Computed values

compound, system, theory, remark, result
densified SiO2 glass, "one CO molecule, most favorable site in one cell, center to nearest glass atom 2.78 Å before insertion, shortest contact after insertion 2.68 Å for C–O", r²SCAN+rVV10, not checked against measurements; the glass is a bond-switching model, "gas insertion energy E_ins (w.r.t. the free gas, negative for binding) -0.03 eV; zero-point energy correction to the solution energy 0.05 eV"
single Al adatom at an A-type step on Al(111) with Mn in every other edge site, -, transition-state theory on PBEsol, "the same calculation in r2SCAN+rVV10 missed its lab check on barriers; the adatom is partly embedded, or the surface buckles under it; the added element's arrangement is assumed", k_edge per path for hopping along the step foot (T = 25 °C) 1.8 s⁻¹; k_edge per path for hopping along the step foot (T = 100 °C) 590 s⁻¹; k_edge per path for hopping along the step foot (T = 250 °C) 430000 s⁻¹; k_edge per path for hopping along the step foot (T = 400 °C) 1.7e+07 s⁻¹
"Ru(EtCp)2 adsorbed on bare cubic TaN(100), distorted", "coverage 0.65 per nm², intact", vdW-DF2, "the same calculation in r2SCAN+rVV10 missed its lab check; the thin slab distorts; the surface is metastable, as it has a lower form", "adsorption energy, defined as E(adsorbate/surface) − E(surface) − E(free adsorbate) -0.74 eV"
amorphous In-Ga oxide (In:Ga = 3:1), "O atom (of a hydroxyl; neighbours In at 2.25 Å (which has 6 O), Ga at 2.28 Å (5 O), In at 2.29 Å (4 O); H at 1.003 Å; 1.0 Å from the defect) at interstitial H (charge -1; as a hydroxyl; nearest metals In at 2.6 Å, In at 2.6 Å, In at 2.7 Å, Ga at 2.8 Å and Ga at 2.9 Å)", DFT-r2SCAN, "not checked against measurements; a learned potential made the glass; it may ionize in a larger cell; metals trap two of the electrons, and in HSE06 such forms are almost never as stable as charge +1; without the cell's charged background, about 0.2 eV higher per unit of positive charge; with the core hole its sign may differ", O 1s XPS binding energy shift (initial-state approximation) referenced to the mean of all O sites in the defect-free film 0.66 eV; initial-state O 1s core-level binding energy shift relative to the same atom in the defect-free structure 0.58 eV
the reaction Mo((CH3)3CN)(N(CH3)2)2* → Mo(N(CH3)2)2* + (CH3)3CN* on Mo(111), -, RPBE//rev-vdW-DF2, this method puts whole depositions too far uphill, reaction energy at infinite separation of the adsorbed species -0.05 eV
the aqueous equilibrium [Ge(OH)4] + H4SiO4 ⇌ [Ge(H3SiO4)(OH)3] + H2O, "ligand, in any protonation state: silicate", ωB97M-V/SMD//B3LYP-D4 with 12 explicit outer waters, "not checked against measurements, and ωB97M-V/SMD's mean absolute error on binding constants is 1.8 log units", decadic logarithm of Keq at 25 °C 1.6; standard-state reaction Gibbs free energy (25 °C) -9.4 kJ/mol
elementary step Al(CH3CH(CH2)CH3)F2* ⟶ AlF2* + CH3CH(CH2)CH3* on Al/Ni-terminated NiAl(110), -, RPBE//rev-vdW-DF2, this method puts whole depositions too far uphill, reaction energy at infinite separation of the adsorbed species 0.76 eV
second reaction intermediate (IM2) in the aqueous-phase Al–Sb scission of the AlSb model cluster Al(OH)2(H2O)-SbH2 by H3PO4, "3 further explicit waters, etchant at 1 mol/L, a path on which the metal first binds the new group; at this point: with the bond broken and a new group other than water on the metal", B3LYP-D4/C-PCM, -, distance between the central Al and the leaving Sb 4.279 Å
β-Si3N4(0001) covered with NH2 (6.0 nm⁻²) and NH (6.0 nm⁻²), "band of the antisymmetric N-H stretch of hydrogen-bonded NH2 bonded to Hf and Si (one mode per cell) at the reacting site after the step N-H* + Hf(OMe)4 → N-Hf(OMe)3* + MeOH, cell area 1.5 nm²", r²SCAN+rVV10, such values missed their lab check in r2SCAN+rVV10; the product may have lower forms, "harmonic frequency 3504 cm-1; harmonic freq. (deuterated, H → D) 2578 cm-1"
uncovered (111) face of copper, "C atom (in C5O5W; bonded to O and W, and to Cu of the surface; one of 2 alike) of reacted W(CO)6 (split into C5O5W (on Cu) and CO (on Cu)), areal coverage of 1.14 per square nanometer", PBEsol ΔSCF on r²SCAN+rVV10 geometries, "its lab check passed, but had no case like this; other products may be lower", "C 1s core-level binding energy (CLBE, Fermi-level reference, aligned to one measured peak) 286.03 eV"
gas-phase dissociative electron attachment e⁻ + CF2=CFCH=CH2 → CH2CHCFCF⁻ + F, "parent molecule: 1,1,2-trifluoro-1,3-butadiene", r²SCAN-D4//ωB97X-D3(BJ), not checked against measurements, thermochemical onset at 0 K 3.24 eV
"otherwise H-covered Si(001)-2×1, strained by −1.5% in its plane", "reaction Cl* + H* → HCl(g) (recombinative desorption) with one atom from each of two neighbouring top atoms that aren't dimerised (SiH-Cl and SiH-H), 2.29 nm² cell", transition-state theory on RPBE//r²SCAN+rVV10, r2SCAN+rVV10 missed its lab check on barriers; a lower path may exist, log10 of the rate constant in s⁻¹ at 400 °C -1.2; log10 of the rate constant in s⁻¹ at 600 °C 2.0; log10 of the rate constant in s⁻¹ at 800 °C 4.1; log10 of the rate constant in s⁻¹ at 1000 °C 5.5
O vacancy in the vicinity of the a-InGaZn4O7/a-HfO2 interface, "site in the amorphous InGaZn4O7 film, 4.0 Å off interface 2, bonds to 1 gallium and 2 zinc", DFT-HSE06, one site in one model; a metastable level; the glass itself may hold the carrier; this method missed its lab check; includes rebonding, "E − EV of amorphous InGaZn4O7 for the vertical +1 → 0 transition 3.16 eV; reorganization energy in the final charge state, q = +1 → 0 0.96 eV; E − EV of amorphous InGaZn4O7 for the vertical 0 → +1 transition 0.62 eV; reorganization energy in the final charge state, q = 0 → +1 1.58 eV; offset ΔQ of the potential energy minima in the configuration coordinate diagram, +1/0 8.3 amu^½ Å"
amorphous InGaZnO4 with a low mass density of 5.24 g cm⁻³, "O atom (bonded to 1 In, 1 Ga and 2 Zn; to 1 In, 1 Ga and 1 Zn without the defect; 3.09 Å from the defect) at interstitial H (charge -1; as a hydroxyl; nearest metals Ga at 2.5 Å, In at 2.6 Å, Zn at 2.8 Å, In at 3.0 Å and In at 3.1 Å)", DFT-r2SCAN, "such values missed their lab check; a learned potential made the glass; metals trap two of the electrons, and in HSE06 such forms are almost never as stable as charge +1", ¹⁷O C_Q 3.68 MHz; asymmetry ηQ of the quadrupole coupling tensor 0.89
non-crystalline In–Ga–Zn oxide with [In]:[Ga]:[Zn] = 2:1:1, "O atom (bonded to 1 In, 1 Ga and 1 Zn at 1.92 to 2.08 Å), melt-quench model no. 3, without defects", LAK on r²SCAN geometries, such values missed their lab check; a learned potential made the glass, ¹⁷O C_Q 4.14 MHz
"wurtzite GaN alloyed with Mg and Si at 8.33% and 8.33% of the cation sites, respectively", "(0001) film, in-plane biaxial strain -2%, a single quasi-random Ga40Mg4Si4N48 configuration", DFT-r2SCAN, not checked against measurements, "static dielectric constant perpendicular to c at fixed strain 9.10; static dielectric constant parallel to c at constant strain, ε∥^S 10.47"